{"formula": "wurtzite ZnO", "sg": "P6₃mc", "case": "migration of the S interstitial, path: the lowest for long-range travel, charge 0", "xc": "r²SCAN", "remark": "a rival form or path lies close; not checked against measurements", "migration barrier at a hydrostatic volumetric strain of -1.5% [eV]": 0.796, "migration barrier at a hydrostatic volumetric strain of +1.5% [eV]": 0.789, "migration energy at +2% biaxial strain in the (001) plane [eV]": 0.720, "Em under [100] uniaxial stress at -1% strain (most favourable orientation) [eV]": 0.778, "Em under [100] uniaxial stress at +1% strain (most favourable orientation) [eV]": 0.775}
{"formula": "hexagonal La₂O₃", "case": "S–vacancy pair moving on the O sublattice, path: the lowest for long-range travel within one plane, charge +2", "xc": "r²SCAN", "remark": "not checked against measurements", "migration barrier at a hydrostatic volumetric strain of -1.5% [eV]": 1.713, "migration barrier at a hydrostatic volumetric strain of +1.5% [eV]": 1.545, "migration energy at -2% biaxial strain in the (001) plane [eV]": 1.577, "Em under [100] uniaxial stress at -1% strain (most favourable orientation) [eV]": 1.585, "Em under [100] uniaxial stress at +1% strain (most favourable orientation) [eV]": 1.571}